According to DD-RSH-CAM, Ta on U's site in UO3 (Pm-3m) (remark: The perfect crystal gains by a distortion that a defect or a carrier set off in another calculation, so it is probably unstable at 0 K, and these numbers are for the undistorted form) has an acceptor level (0/−) above E_v of 3.91 eV and an acceptor level (0/−) below E_c of 0.62 eV. At the hybrid DFT (HSE06) level, interstitial H in HgCd2S3 (Cmc21) shows a donor level (+/0) above E_v of 1.60 eV and a donor level (+/0) below E_c of 0.01 eV. At the r2SCAN with HSE06 band edges level, interstitial H in titanite-type CaGe2O5 (C2/c) shows a transition level (+/−) above E_v of 4.15 eV and a transition level (+/−) below E_c of 0.47 eV. At the DFT (r2SCAN) level, a H_i-In_Hf pair in baddeleyite-type hafnium(IV) oxide shows a transition level (0/2−) above E_v of 3.55 eV. At the r2SCAN with HSE06 band edges level, B vacancy in cristobalite-type BPO4 (I-4) (remark: further charges may be stable) shows a triple acceptor level (2−/3−) above E_v of 5.75 eV and a triple acceptor level (2−/3−) below E_c of 3.76 eV. According to r2SCAN with HSE06 band edges, Te on Bi's site in ZrCoBi (F-43m) (remark: further charges may be stable) has a donor level (+/0) above E_v of 1.29 eV and a donor level (+/0) below E_c of 0.03 eV. At the hybrid DFT (HSE06) level, a Be_i center in orthorhombic HgBeS2 (Pna2_1) (remark: further charges may be stable) shows a transition level (2+/0) above E_v of 1.99 eV and a transition level (2+/0) below E_c of 0.59 eV. According to hybrid DFT (HSE06), a S_As-S_As pair in zincblende gallium monoarsenide (remark: the host may rearrange around S_As–S_As(0)) has a transition level (2+/0) above E_v of 1.15 eV and a transition level (2+/0) below E_c of 0.20 eV.